Computed values

| formula | symmetry | theory | result | experiment |
|---|---|---|---|---|
| rhombohedral InScBi2O6 | R3 | r2SCAN shifted to the HSE06 gap | refractive index at long wavelengths 2.26; electronic permittivity 5.11; refractive index at 589 nm 2.34; birefringence at long wavelengths 0.051; birefringence at 589 nm 0.064; Abbe number 21 | - |
| orthorhombic AlHg2KSe4 | I222 | r2SCAN+rVV10 shifted to the HSE06 gap | refractive index at long wavelengths 2.46; electronic permittivity 6.04; refractive index at 589 nm 2.69; birefringence at long wavelengths 0.482; birefringence at 589 nm 0.584; onset of direct absorption at 1 per μm 2.43 eV | - |
| monoclinic TaTlBr6 | C2/c | r2SCAN+rVV10 shifted to the HSE06 gap | refractive index at long wavelengths 2.27; electronic permittivity 5.16; refractive index at 589 nm 2.52; birefringence at long wavelengths 0.054; birefringence at 589 nm 0.109; onset of direct absorption at 1 per μm 2.71 eV | - |
| orthorhombic cobalt(III) phosphate (CoPO4) | Pca21 | r2SCAN+U shifted to the HSE06 gap | refractive index at long wavelengths 1.75; electronic permittivity 3.07; refractive index at 589 nm 1.85; birefringence at long wavelengths 0.017; birefringence at 589 nm 0.034; Abbe number 7.8 | - |
| orthorhombic PbCuCmSe3 | Cmcm | r2SCAN+rVV10 shifted to the HSE06 gap | refractive index at long wavelengths 3.12; electronic permittivity 9.73; refractive index at 589 nm 3.66; birefringence at long wavelengths 0.201; birefringence at 589 nm 0.343; onset of direct absorption at 1 per μm 2.20 eV | - |
| monoclinic C12H8Br2GeN2 | C2/c | r2SCAN+rVV10 shifted to the HSE06 gap | refractive index at long wavelengths 2.07; electronic permittivity 4.27; refractive index at 589 nm 2.22; birefringence at long wavelengths 0.338; birefringence at 589 nm 0.362; onset of direct absorption at 1 per μm 2.37 eV | - |
| triclinic Zn7S2O18H10 | P-1 | r2SCAN shifted to the HSE06 gap | refractive index at long wavelengths 1.65; electronic permittivity 2.72; refractive index at 589 nm 1.66; birefringence at long wavelengths 0.007; birefringence at 589 nm 0.007; Abbe number 66 | - |
| triclinic Fe2Mn3Li5O10 | P-1 | r2SCAN+U shifted to the HSE06 gap | refractive index at long wavelengths 2.17; electronic permittivity 4.71; refractive index at 589 nm 2.31; birefringence at long wavelengths 0.084; birefringence at 589 nm 0.216; Abbe number 8.1 | - |
| monoclinic Ta2CuSr3O9 | C2/m | r2SCAN shifted to the HSE06 gap | refractive index at long wavelengths 1.94; electronic permittivity 3.76; refractive index at 589 nm 1.97; birefringence at long wavelengths 0.018; birefringence at 589 nm 0.019; Abbe number 44 | - |
| monoclinic NH4GdP4O12 | C2/c | r2SCAN shifted to the HSE06 gap | refractive index at long wavelengths 1.58; electronic permittivity 2.50; refractive index at 589 nm 1.59; birefringence at long wavelengths 0.023; birefringence at 589 nm 0.024; Abbe number 95 | - |
| monoclinic CoLiCl3 | P21/m | r2SCAN+U+rVV10 shifted to the HSE06 gap | refractive index at long wavelengths 1.71; electronic permittivity 2.94; refractive index at 589 nm 1.74; birefringence at long wavelengths 0.021; birefringence at 589 nm 0.024; Abbe number 37 | - |
| monoclinic Ba4Te3F2 | C2/m | r2SCAN+rVV10 shifted to the HSE06 gap | refractive index at long wavelengths 2.25; electronic permittivity 5.07; refractive index at 589 nm 2.43; birefringence at long wavelengths 0.137; birefringence at 589 nm 0.212; onset of direct absorption at 1 per μm 2.64 eV | - |
| tetragonal barium diuranate (BaU2O7) | I41/amd | r2SCAN shifted to the HSE06 gap | refractive index at long wavelengths 2.04; electronic permittivity 4.16; refractive index at 589 nm 2.09; birefringence at long wavelengths 0.259; birefringence at 589 nm 0.277; Abbe number 28 | - |
| monoclinic PbCaSr2Se4 | P2/m | r2SCAN shifted to the HSE06 gap + SOC | refractive index at long wavelengths 2.52; electronic permittivity 6.37; refractive index at 589 nm 2.76; birefringence at long wavelengths 0.039; birefringence at 589 nm 0.081; onset of direct absorption at 1 per μm 2.60 eV | - |
| LiPbInO4 | Imma | r2SCAN shifted to the HSE06 gap | refractive index at long wavelengths 1.99; electronic permittivity 3.97; refractive index at 589 nm 2.06; birefringence at long wavelengths 0.048; birefringence at 589 nm 0.054; onset of direct absorption at 1 per μm 3.36 eV | - |
| Rb2CrF5 | Pnma | r2SCAN+U shifted to the HSE06 gap | refractive index at long wavelengths 1.49; electronic permittivity 2.23; refractive index at 589 nm 1.50; birefringence at long wavelengths 0.003; birefringence at 589 nm 0.003; Abbe number 81 | - |
| KAgNi2F6 | P4/mmm | r2SCAN+U shifted to the HSE06 gap | refractive index at long wavelengths 1.59; electronic permittivity 2.54; refractive index at 589 nm 1.61; birefringence at long wavelengths 0.002; birefringence at 589 nm 0.003; Abbe number 56 | - |
| trigonal Eu2CN2F2 | P-3m1 | r2SCAN shifted to the HSE06 gap | refractive index at long wavelengths 1.89; electronic permittivity 3.56; refractive index at 589 nm 2.04; birefringence at long wavelengths 0.243; birefringence at 589 nm 0.261; onset of direct absorption at 1 per μm 2.32 eV | - |
| triclinic C7H9LiO9S | P-1 | r2SCAN+rVV10 shifted to the HSE06 gap | refractive index at long wavelengths 1.72; electronic permittivity 2.95; refractive index at 589 nm 1.77; birefringence at long wavelengths 0.329; birefringence at 589 nm 0.385; Abbe number 17 | - |
| hexagonal La2O3 | P-3m1 | r2SCAN shifted to the HSE06 gap | refractive index at long wavelengths 2.04; electronic permittivity 4.15; refractive index at 589 nm 2.08; birefringence at long wavelengths 0.025; birefringence at 589 nm 0.026; Abbe number 38 | refractive index = 1.89 (at 2000 nm), electronic permittivity = 4 (refractive index squared) |
| orthorhombic VNaP2S6 | Fdd2 | r2SCAN shifted to the HSE06 gap | refractive index at long wavelengths 2.17; electronic permittivity 4.71; refractive index at 589 nm 2.30; birefringence at long wavelengths 0.172; birefringence at 589 nm 0.214; onset of direct absorption at 1 per μm 2.43 eV | - |
| SrCuSbSe3 | P21/m | r2SCAN+rVV10 shifted to the HSE06 gap | refractive index at long wavelengths 3.11; electronic permittivity 9.64; refractive index at 589 nm 3.72; birefringence at long wavelengths 0.136; birefringence at 589 nm 0.372; onset of direct absorption at 1 per μm 1.89 eV | - |
| CsTlVS3 | P-1 | r2SCAN+rVV10 shifted to the HSE06 gap | refractive index at long wavelengths 2.33; electronic permittivity 5.43; refractive index at 589 nm 2.58; birefringence at long wavelengths 0.380; birefringence at 589 nm 0.651; onset of direct absorption at 1 per μm 2.09 eV | - |
| La2AcGaN4 | Cmcm | r2SCAN shifted to the HSE06 gap | refractive index at long wavelengths 2.67; electronic permittivity 7.14; refractive index at 589 nm 2.91; birefringence at long wavelengths 0.123; birefringence at 589 nm 0.270; onset of direct absorption at 1 per μm 1.81 eV | - |